Simulation summary

Compound & Case & Method & Remark & Result \\
\hline
CCHCCHO* + O* -> CCHCCO* + OH* on Ru (10$\bar{1}$5) & - & r2SCAN+rVV10//rev-vdW-DF2 & not checked against measurements & reaction energy (each species adsorbed separately) 0.51 eV \\
clean molybdenum (110) surface & reaction Ru(EtCp)2 → Ru(EtCp)* + EtCp* (Ru(EtCp)2 = bis(ethylcyclopentadienyl)ruthenium) at a full inhibitor layer of bis(dimethylamino)dimethylsilane (bound by SiMe2(NMe2)2 → SiC6H17N2* + ½ H2; 2.0 per nm²), 1.54 nm² of surface per supercell & rev-vdW-DF2//r2SCAN+rVV10 & not checked against measurements; the inhibitors move aside, over an unknown barrier & reaction energy (from the separated reactants to the adsorbed products) -0.12 eV \\